Task: estimate the DFT (PBE) result for Ca6AuIn [C2/m, no. 12].
Answer: formation energy -0.28 eV/atom

Q: What does LAK give for TaNiSi [F-43m]?
A: The formation energy is -0.25 eV/atom.

Task: estimate the revTPSS result for MgCd3O4 [Amm2, no. 38] (remark: doubtful: it includes the strain energy of another functional's geometry).
Answer: formation energy -1.32 eV/atom

Task: estimate the PET-OMat-S (machine-learned potential) result for RuFeSi4 [P4/mmm, no. 123].
Answer: formation energy -0.28 eV/atom

Task: estimate the rev-vdW-DF2 result for ZrReS4 [P-6m2].
Answer: formation energy -0.97 eV/atom

Task: estimate the DFT (LDA) result for InW3 [Fm-3m] (remark: doubtful: it includes the strain energy of another functional's geometry).
Answer: formation energy 0.58 eV/atom

Task: estimate the DFT (LDA) result for LiSb2NbO6 [P4mm, no. 99] (remark: doubtful: it includes the strain energy of another functional's geometry).
Answer: formation energy -1.96 eV/atom

Task: estimate the DFT (PBEsol) result for HfVTi2Si4 [Pmm2] (remark: doubtful: it includes the strain energy of another functional's geometry).
Answer: formation energy -0.51 eV/atom

Q: What does AM05 give for Cs6OBr4 [R-3c, no. 167] (remark: doubtful: it includes the strain energy of another functional's geometry)?
A: The formation energy is -1.86 eV/atom.

Task: estimate the DFT (PBEsol) result for SiZr3O8 [R-3m, no. 166].
Answer: formation energy -3.03 eV/atom

Q: What does DFT (LDA) give for SnGeSeTe [Pm, no. 6] (remark: doubtful: it includes the strain energy of another functional's geometry)?
A: The formation energy is -0.19 eV/atom.

Q: What does optB88-vdW give for YPb3 [Pm-3m, no. 221]?
A: The formation energy is -0.31 eV/atom.
As measured, it has a formation enthalpy of -112.1 kJ/mol, or -0.2905 eV/atom (direct isoperibol calorimetry).